First-principles data

We ran r²SCAN + spin-orbit coupling on electrons in SnSe5 (space group C2/m) (remark: The undoped crystal's own electrons and holes change the coefficient by 10 μV/K or more up to 10¹⁸ per cm³ at 600 K and up to 10¹⁹ at 900 K, and the second set's often at heavier doping and lower temperature too. Those values hang on the gap, and on giving electrons and holes the same relaxation time. r2SCAN usually makes a gap too narrow. HSE06 gives these bands a gap of 0.76 eV) and found that its Seebeck coefficient at 300 K (doping 1e+18 per cm³) is -409 μV/K, its Seebeck coefficient at 300 K (doping 1e+19 per cm³) is -219 μV/K, its Seebeck coefficient at 300 K (doping 1e+20 per cm³) is -84 μV/K and its Seebeck coefficient at 300 K (doping 1e+21 per cm³) is -28 μV/K.